We ran HSE12s on Ba₃ScFe₂O₉ (P3̄m1) and found that its largest atomic spin magnetic moment is 3.747 μB.